silicon vacancy close to the interface between a SiO2 overlayer and 4H-SiC(11-20), in 4H-SiC, 5.3 Å from interface 1, site coordinated by 4 C by HSE (remark: one site in one model; this method missed its lab check) → effective correlation energy U (charge -2) 0.35 eV, effective correlation energy U (charge -3) 0.54 eV